Calculated properties

We ran r²SCAN+rVV10 on monoclinic KVPS₅ [C2/m, monoclinic] and found that its conduction-band density-of-states effective mass is 6.3 mₑ, its 300 K effective density of conduction-band states N_C is 4e+20 cm^-3, its energy of the next same-spin conduction band above the lowest conduction band is 0.22 eV, its energy offset to the CBM of the other spin channel is 0.67 eV, its hole effective mass m_h* is 2.5 mₑ and its effective hole mass for density of states calculations is 2.1 mₑ.
When triclinic NiV₃(PO₄)₆ [P1, triclinic] is calculated with r²SCAN+U, the conduction-band density-of-states effective mass is 1.7 mₑ, the 300 K effective density of conduction-band states N_C is 5.8e+19 cm^-3, the energy of the next same-spin conduction band above the lowest conduction band is 0.75 eV, the energy offset to the CBM of the other spin channel is 0.85 eV, the hole effective mass m_h* is 5.3 mₑ and the effective hole mass for density of states calculations is 4.9 mₑ.